| Crystal | System | Functional | Remark | Result |
|---|---|---|---|---|
| M-phase (P21/c) HfO2 (101) film with 8 layers of metal ions and vacuum on both sides | 3 H2O adsorbed on each surface per 41 Å² cell | r2SCAN+rVV10 | not checked against measurements | energy relative to the bulk monoclinic (P21/c) phase and free H2O at 0 K 24.1 meV per cation |
| SrTiO3 (perovskite, 8 f.u. cell, 4 Nd in place of Sr, 4 Al in place of Ti) | one SQS, stress-free, space group Cc | r2SCAN+rVV10 | not checked against measurements | mean bond length of Al 1.913 Å; shortest bond of Al 1.897 Å; effective coordination number of Al 6; largest displacement of Al from its ideal site 0.01 Å; largest displacement of O from its ideal site 0.43 Å |